Simulation summary

formula; system; method; remark; result
niobium substituting for hafnium near the interface of amorphous HfO2 on amorphous SiO2; 0.2 Å into the amorphous HfO2 from interface 2, at a site bonded to 7 O; TASK; "one site in one model; not converged with the cell's size; the same calculation in HSE06 missed its lab check"; transition level above valence band of amorphous HfO2 (0/-1) 4.15 eV
N-decorated O vacancy near the interface of amorphous HfO2 on amorphous Al2O3; 0.1 Å into the amorphous Al2O3 from interface 1; TASK; "one site in one model; the glass itself may hold the carrier; includes a wider rearrangement of the stack; the same calculation in HSE06 missed its lab check"; transition level above valence band of amorphous HfO2 (+2/+1) 0.91 eV